Calculated properties

| Crystal | Space group | Case | Theory | Remark | Result |
|---|---|---|---|---|---|
| β-Ga2O3 | - | Si_Ga-O_i associate, charge 0, spin 1/2, on the Ga site with 4 O at a mean 1.84 Å, about C1 symmetry, nucleus: Ga with 6 O at 1.93 to 2.12 Å, 2.6 Å from the atom with the most spin | r2SCAN on HSE06 geometries | this charge is never the stable one | CQ(⁶⁹Ga) -15.0 MHz; local spin population from Voronoi analysis -0.003 electrons |
| the gas-phase dissociation VMe4⁻ → VMe3 + CH3⁻ | - | - | ωB97M-V//ωB97X-D3(BJ) | not checked against measurements | dissociation energy (T = 0 K) 3.76 eV |
| non-crystalline In-Ga oxide of metal composition In:Ga = 2:1 | - | O atom (bonded to 3 In and 1 Ga; 3.28 Å from the defect) at an O vacancy holding one H (charge -1; as H on metal; the missing O was bonded to 2 In and 1 Ga; nearest metals In at 1.4 Å, In at 1.9 Å, Ga at 2.2 Å, In at 3.4 Å and In at 3.4 Å) | HSE06 on r2SCAN geometries | such values missed their lab check; a learned potential made the glass; metals trap two of the electrons, and in HSE06 such forms are almost never as stable as charge +1 | ¹⁷O C_Q 2.63 MHz |
| cubic Y2O3 | - | Sn_Y center, Wyckoff 8a site, 6-fold coordinated by O, mean neighbour distance 2.28 Å | G0W0@r2SCAN + r2SCAN relaxation energies | the carriers may be the host's own; a charge may not be stable; the host's gap may be too narrow; not converged with the cell's size; not checked against measurements | charge-state transition level (−1/−2) referenced to the VBM 5.81 eV |
| zinc-blende GaAs | F-43m | Te on As's site | HSE06 | this method missed its lab check | maximum stable charge state 1 e; lowest stable charge state q 0.00 e |
| MgI + I⁻ channel of DEA to gaseous MgI2 | - | - | B2GP-PLYP-D3(BJ)//ωB97X-D3(BJ) | not checked against measurements | reaction threshold energy from thermochemistry at 0 K 0.41 eV |
| dissociation of WSF4 into WSF3 and F in the gas phase | - | - | CCSD(T)//ωB97X-D3(BJ) | not checked against measurements | bond strength (BDE, 0 K) 5.40 eV |
| amorphous In-Ga-Zn oxide (In:Ga:Zn = 4:1:1) | - | O atom (bonded to 3 In at 2.07 to 2.16 Å), defect-free, quenched sample 1 | HSE06 on r2SCAN geometries | such values missed their lab check; a learned potential made the glass | ¹⁷O C_Q 2.66 MHz |
| a-Al2O3 slab with 7.2 surface OH per nm² | - | reaction O-H* + MoCl5 → O-MoCl4* + HCl at a full inhibitor layer of pyrrole (bound by pyrrole + OH* → C4H4N* + H2O; 2.7 per nm²), less one molecule per cell,, simulation cell cross-section 1.11 nm² | HSE06-D3(BJ)//r2SCAN+rVV10 | not checked against measurements; an unconfirmed saddle; its electronic state is in doubt; one patch of a glass that a learned potential made; the slab has a lower form | ETS − EIS, with the adsorbed state as initial state (IS) 0.75 eV |
| o-HfO2 | Pca21, no. 29 | Ru_i diffusion, path: the lowest for long-range travel along one line, charge +1 | HSE06 | a rival form or path lies close; the supercell may bias an open shell's anisotropy; not checked against measurements | lowest eigenvalue of the saddle-point elastic dipole tensor relative to the orientation-averaged ground state (positive for lattice expansion) -7.4 eV; intermediate principal value of the saddle-point elastic dipole tensor relative to the orientation-averaged ground state (positive = expansive) 4.2 eV; ΔP_max, largest principal elastic dipole of the transition state after subtracting the orientation-averaged ground-state dipole (positive for dilatation of the crystal) 18.4 eV |
| adsorbate-free Mo(110) | - | one impact of a neutral 5 eV Cl atom, normal incidence, aimed 0.1 Å from the topmost Mo atom, impact parameters 0.10 Å to top-layer Mo and 1.47 Å to Mo lying 2.1 Å below the top, slab temperature 0 K | r2SCAN molecular dynamics | one trajectory, not a mean | maximum penetration depth of Cl below the topmost surface atom (negative if above it) -1.66 Å; nearest approach of the impinging particle to any molybdenum atom 1.68 Å; highest single-atom molybdenum recoil energy in the target 4.75 eV |
| Ir | Fm-3m, no. 225 | Be replacing Ir at the coherent twin interface with (111) twin plane | r2SCAN | - | QTAIM charge of Be in the site adjacent to the fault plane 1.63 e; shortest interatomic distance from Be at the site adjacent to the fault plane (closest site) 2.683 Å; beryllium Bader net charge away from the fault (bulk-like site) 1.63 e; Be nearest-neighbour distance far from the fault plane 2.679 Å; relaxation volume at a bulk-like site far from the fault plane -3.7 Å3 |
| gas-phase reaction Al(N(CH3)2)F2 → AlF2 + N(CH3)2 | - | - | rev-vdW-DF2//PBE0-D3(BJ) | not checked against measurements | reaction enthalpy at 298 K 359.8 kJ mol⁻¹ |
| Mo3Si | Pm-3n, no. 223 | stoichiometric composition | r2SCAN + transition-state theory with r2SCAN vibrations | this method missed its lab check on diffusion in compounds; a lower path may exist | activation energy for net-transport (not tracer) diffusion of Si at 300 °C 5.44 eV; log₁₀(D / cm² s⁻¹) for net Si transport at 100 °C (non-tracer) -72.8; log₁₀(D / cm² s⁻¹) for net Si transport at 300 °C (non-tracer) -47.1; log₁₀(D / cm² s⁻¹) for net Si transport at 400 °C (non-tracer) -40.0; frequency factor D0 for net Si transport (not the tracer value) 5 cm²/s; diffusion activation volume of Si, net mass transport rather than tracer 0.97 atomic volumes |
| NiSi2 | Fm-3m, no. 225 | freestanding 0.62-nm-thick (111)-oriented thin film, slab of 6 atomic layers cleaved to leave Si 0.78 Å above the underlying Ni plane on each face, upper face carrying an ordered array of 8 H adatoms per nm² | r2SCAN | magnetic here, unlike the bulk, perhaps spuriously | density of states at the Fermi energy per conductor atom 0.305 states/(eV atom) |
| cubic SiC (3C, F-43m) with 6.25% of the carbon atoms replaced by indium (3.0×10²¹ cm⁻³) | - | neutral dopants arranged periodically, fixed undoped r2SCAN cell, without spin-orbit interaction | TASK on r2SCAN geometries | not checked against measurements; one dopant per cell can't show mixed charge states | number of free carriers per dopant atom in the host bands 0.00 |
| TiN(111) covered by a complete O layer continuing the N sublattice, with H on one third of the O atoms | - | reaction Mo(CO)6 → Mo(CO)5* + CO, cell footprint 0.93 nm², gas pressure set to 10 Pa | transition-state theory on rev-vdW-DF2//r2SCAN+rVV10 | this method missed its lab check on sticking probabilities; the saddle may be that of another motion | Arrhenius activation energy of the reaction from the adsorbed state at 250 °C 1.35 eV; log10(k/s⁻¹) from the adsorbed state at 250 °C 0.2; common logarithm of the rate coefficient for the reverse process (per second) at 250 °C 5.3; log10 of the reaction probability per surface collision at 250 °C -13.4 |
| As-terminated In0.5Ga0.5As(001)/Al2O3 heterostructure | - | Ga atom (bonded to 3 As at 2.57 to 2.81 Å; 2.7 Å from the defect's centre; 2.4 Å into the In0.5Ga0.5As from the interface) at O on As's site with added H (charge 0; 4.4 Å into the In0.5Ga0.5As from the interface) in a stack | PBEsol ΔSCF on HSE06 geometries | atoms' shifts narrowly missed their lab check; one small model of the interface; the alloy is an ordered stand-in | Ga 2p core-level shift relative to the same atom in the defect-free structure -0.68 eV; Ga 2p core-level shift in the initial-state approximation, with respect to the same atom in the absence of the defect -0.84 eV; final-state contribution to the Ga 2p core-level shift relative to the same atom without the defect 0.16 eV |
| AlOF in the amorphous phase | - | ligand transfer F* + SiCl2(CH3)2 → Cl* + SiFCl(CH3)2, which hands Cl to a top Al atom (originally bonded to 4 F and 2 O), 1.39 nm^2 surface supercell | ωB97M-V//r2SCAN+rVV10 | r2SCAN+rVV10 missed its lab check on barriers; a higher saddle may lie on the way; one site of one small amorphous model; the barrier may be largely the molecule's release from another site; the starting site has a lower form | forward activation barrier starting from the adsorbed reactant 1.19 eV; relative energy of the transition state, with the separated reactants as zero 0.37 eV; ETS − E_products(ads) 1.68 eV; max_(i<j) (Ej − Ei) along the reaction path, including desorption 1.19 eV |
| HfF4(100) | - | reaction Hf* + 4 F* + 3 HBr(g) → Hf vacancy + HfFBr3(g) + 3 HF(g) at a top Hf atom (originally bonded to 6 F), 1.52 nm^2 surface supercell | rev-vdW-DF2//r2SCAN+rVV10 | r2SCAN+rVV10 missed its lab check on which materials etch | ΔE_rxn per atom removed (overall reaction) 3.35 eV |
| reaction ring-C6* → chain-C6* on Si-terminated tetragonal MoSi2(112) | - | chain-C6: a chain of bare carbon atoms, ring-C6: a ring of bare carbon atoms | harmonic transition-state theory on optB88-vdW//rev-vdW-DF2 | the same calculation in rev-vdW-DF2 missed its lab check on barriers; the surface itself rearranges | log10 of the reverse rate coefficient in s⁻¹ at 300 °C -11.7 |
| non-crystalline In–Ga–Zn oxide with [In]:[Ga]:[Zn] = 2:1:1 | - | O atom (neighbours Zn at 1.98 Å (which has 5 O), In at 2.02 Å (5 O), In at 2.15 Å (6 O); 3.02 Å from the defect) at an O vacancy (charge 0; the missing O was bonded to 2 In and 1 Ga; nearest metals Ga at 1.6 Å, In at 1.9 Å, In at 2.6 Å, Zn at 2.7 Å and Zn at 2.9 Å) | r2SCAN | such values missed their lab check; a learned potential made the glass; the sign means little, as η is near 1 | ¹⁷O C_Q -5.88 MHz; asymmetry parameter of the nuclear quadrupole interaction 0.93 |
| bare Ru(0001) slab | - | Ta atom (bonded to 5 Cl, and to 3 Ru of the surface) of intact adsorbed TaCl5, adsorbate coverage of 0.99 per nm² | PBEsol ΔSCF on r2SCAN+rVV10 geometries | its lab check passed, but had no case like this; its calibration, in a metal, may not carry over; less sure for a transition metal in a compound | Ta 4f7/2 binding energy (referenced to the Fermi level, calibrated to one measured line) 23.79 eV |
| gas-phase dissociation AlH2(NMe2) → AlH2 + NMe2 | - | - | ωB97M-V//ωB97X-D3(BJ) | not checked against measurements | bond strength (BDE, 0 K) 4.12 eV |
| non-crystalline In–Ga–Zn oxide with [In]:[Ga]:[Zn] = 2:2:1 | - | Ga atom (bonded to 5 O; 2.71 Å from the defect) at interstitial H (charge +1; as a hydroxyl; nearest metals Ga at 2.5 Å, Ga at 2.5 Å, In at 2.6 Å, Ga at 2.7 Å and In at 3.1 Å) | r2SCAN | such values missed their lab check; a learned potential made the glass | ⁷¹Ga QCC (C_Q) 13.9 MHz; asymmetry parameter of the nuclear quadrupole interaction 0.72 |
| non-crystalline In–Ga–Zn oxide with [In]:[Ga]:[Zn] = 1:2:1 | - | O atom (bonded to 1 In and 2 Ga; 3.18 Å from the defect) at interstitial H (charge -1; as a hydroxyl; nearest metals Zn at 2.3 Å, Zn at 2.4 Å, Ga at 2.5 Å, In at 2.7 Å and In at 3.0 Å) | HSE06 on r2SCAN geometries | such values missed their lab check; a learned potential made the glass; metals trap two of the electrons, and in HSE06 such forms are almost never as stable as charge +1 | ¹⁷O C_Q 5.47 MHz |
| aqueous cleavage of the Si-O bond of Si(CH3)-O at a corner of the cage Si4O6, whose other corners bear H (a cluster model of a low-k organosilicate) by HF | - | 3 additional explicit H₂O, etchant at 1 mol L⁻¹, associative reaction path | PBE0-D3(BJ)/SMD//B3LYP-D4 | this method missed its lab check | G_rel of the reactant complex (RC) at 25 °C, with the infinitely separated reactants set to zero 31.1 kJ mol⁻¹; Gibbs energy of activation for TS1 measured from the separated reactants (Si-F formation and H transfer, 25 °C) 60.5 kJ mol⁻¹; G_rel of the intermediate (adduct, 25 °C, separated reactants as reference) 56.5 kJ mol⁻¹; G_rel of the product complex (25 °C, reference: infinitely separated reactants) -49.0 kJ mol⁻¹ |
| gaseous FeBr | - | name: iron monobromide | ωB97X-D3(BJ) | a ground state's spin is unsure | Hirshfeld charge on Fe 0.29 e; Hirshfeld charge on Br -0.29 e; Hirshfeld spin population ρ_spin(Fe) 4.77; Hirshfeld spin population ρ_spin(Br) 0.23 |
| amorphous In-Ga-Zn oxide (In:Ga:Zn = 10:1:1) | - | H atom (neighbours Ga at 1.59 Å (which has 3 O); nearest O at 2.79 and 2.79 Å) at an O vacancy holding one H (charge -1; as H on metal; the missing O was bonded to 2 In and 1 Ga; nearest metals Ga at 2.0 Å, In at 2.7 Å, In at 3.0 Å, In at 3.1 Å and In at 3.4 Å) | HSE06 on r2SCAN geometries | such values missed their lab check, which had only other elements; a learned potential made the glass; it may ionize in a larger cell; metals trap two of the electrons, and in HSE06 such forms are almost never as stable as charge +1; includes a lasting rearrangement of the glass | C_Q (e²qQ/h) of ²H 0.069 MHz; asymmetry parameter of the nuclear quadrupole interaction 0.01 |
| anatase TiO2 with 3 Ti replaced by Ce in a supercell of 8 formula units | - | single SQS, zero stress, space group P1, ideal anatase axes with a ≤ b | PBEsol | not checked against measurements; the anatase cell is probably only metastable; the anatase cell is partly reconstructed; functionals give different forms of the anatase cell; functionals disagree on how polar it is; includes local shifts around the defects | average Ti polar off-centering along a 0.057 Å; average b-axis polar displacement of titanium atoms 0.073 Å; average polar displacement of Ti along c 0.006 Å; ionic polarization P_ion (nominal charges) 7.1 μC cm⁻² |
| wurtzite Al0.75Sc0.25N with O on 6.25% of the anion sites and compensating vacancies on 2.08% of the cation sites | - | (0001) film at -1% biaxial strain, one quasi-random Al35Sc12N45O3 cell | r2SCAN | not checked against measurements | cell length a 3.193 Å; c-axis lattice constant 5.058 Å |
| non-crystalline In–Ga–Zn oxide with [In]:[Ga]:[Zn] = 1:1:4 | - | Zn atom (bonded to 4 O; 3.30 Å from the defect) at an O vacancy (charge 0; the missing O was bonded to 4 Zn; nearest metals Zn at 1.5 Å, Zn at 1.8 Å, Zn at 1.9 Å, Zn at 2.8 Å and Zn at 3.3 Å) | HSE06 on r2SCAN geometries | such values missed their lab check; a learned potential made the glass | ⁶⁷Zn quadrupole coupling C_Q (eQV_zz/h) 25.1 MHz |